Calculated properties

Within HSE06 with spin–orbit coupling, positive charge carriers (holes) in AlScCO [P6_3mc, #186] is found to have an absolute Seebeck coefficient S(T = 900 K) at doping level N = 1e+18 cm⁻³ of 717 μV K⁻¹, an absolute Seebeck coefficient S(T = 900 K) at doping level N = 1e+19 cm⁻³ of 519 μV K⁻¹, an absolute Seebeck coefficient S(T = 900 K) at doping level N = 1e+20 cm⁻³ of 322 μV K⁻¹ and an absolute Seebeck coefficient S(T = 900 K) at doping level N = 1e+21 cm⁻³ of 141 μV K⁻¹.
Negative charge carriers (e⁻) in SnCaSeS [Pmm2, #25] was studied in HSE06 with spin–orbit coupling, where its absolute Seebeck coefficient S(T = 900 K) at doping level N = 1e+18 cm⁻³ equals 25 μV K⁻¹, its absolute Seebeck coefficient S(T = 900 K) at doping level N = 1e+19 cm⁻³ equals -141 μV K⁻¹ and its absolute Seebeck coefficient S(T = 900 K) at doping level N = 1e+20 cm⁻³ equals -142 μV K⁻¹.
Negative charge carriers (e⁻) in MoSrBa2O6 [I4/m, #87] was studied in HSE06 with spin–orbit coupling, where its absolute Seebeck coefficient S(T = 900 K) at doping level N = 1e+18 cm⁻³ equals -722 μV K⁻¹, its absolute Seebeck coefficient S(T = 900 K) at doping level N = 1e+19 cm⁻³ equals -524 μV K⁻¹, its absolute Seebeck coefficient S(T = 900 K) at doping level N = 1e+20 cm⁻³ equals -328 μV K⁻¹ and its absolute Seebeck coefficient S(T = 900 K) at doping level N = 1e+21 cm⁻³ equals -148 μV K⁻¹.
Within HSE06 with spin–orbit coupling, electrons in ZnTe [F-43m] is found to have an absolute Seebeck coefficient S(T = 900 K) at doping level N = 1e+18 cm⁻³ of -419 μV K⁻¹, an absolute Seebeck coefficient S(T = 900 K) at doping level N = 1e+19 cm⁻³ of -246 μV K⁻¹ and an absolute Seebeck coefficient S(T = 900 K) at doping level N = 1e+20 cm⁻³ of -179 μV K⁻¹.